First-principles data

Formula  System  Functional  Remark  Stable charge with the Fermi level at the VBM of amorphous Si3N4 [e]  Stable charge with the Fermi level at the CBM of amorphous Si3N4 [e]
N dangling bond (backed by two Si) with Se in place of the N near the interface of SiO2 on Si3N4  6.0 Å into the amorphous Si3N4 from interface 2  TASK  one site in one model; shallow levels aren't counted  1  0.00